DFT results

With MS-B86bl, we obtain for a neutral Cl vacancy (site 2 of 3) in WCl4 (C2/m) (40-atom cell, Cl-rich) (remark: doubtful: it includes the strain energy of another functional's geometry) a ΔEf of 2.45 eV.
With DFT-r2SCAN, we obtain for Mg₂Au (No. 62) a N(E) within ~0.4 eV of EF of 0.314 states/eV per atom.
Calculations on a V_{Nb}⁰ center in Nb₂IrCo₃ (No. 194) (36 atoms/cell) with DFT-r2SCAN (remark: doubtful: the cells may be in different spin or electronic states, so their differences needn't come from the stated change) yield a N(E) within ~0.4 eV of EF of 1.111 states/eV per atom and a total spin moment per cell of 27.89 Bohr magnetons.
With DFT-r2SCAN, we obtain for Pt substituting for Ru in Nb4VRu (P4/mmm) (1 in 4) a N(E) within ~0.4 eV of EF of 0.917 states/eV per atom.